formula	symmetry	system	theory	distance between the Nb-O neighbours that the load stretches most (at 0% shear strain) [Å]	distance between the Nb-O neighbours that the load stretches most (at 1.4% shear strain) [Å]	distance between the Nb-O neighbours that the load stretches most (at 3.5% shear strain) [Å]	distance between the Nb-O neighbours that the load stretches most (at 7% shear strain) [Å]	distance between the Nb-O neighbours that the load stretches most (at 10.5% shear strain) [Å]	distance between the Nb-O neighbours that the load stretches most (at 12.2% shear strain) [Å]
lithium niobate	R3c, rhombohedral	structure type LiNbO3, shear plane (0001), shear direction [1-100], other σij = 0	r2SCAN	2.135	2.167	2.216	2.299	2.388	2.436